First-principles data

1. the reaction MoCp(CO)2(NO)(g) + 3 O2(g) → Mo(s) + 3 CO2(g) + HCN(g) + 3 CO(g) + 2 H2(g): CCSD(T) with measured sublimation enthalpies reaction enthalpy at 298 K -12.23 eV
2. reaction Ru(CH3)Cp(CO)2(g) + 14 O3(g) → Ru(s) + 8 CO2(g) + 4 H2(g) + 14 O2(g): CCSD(T) with measured sublimation enthalpies reaction enthalpy at 298 K -51.34 eV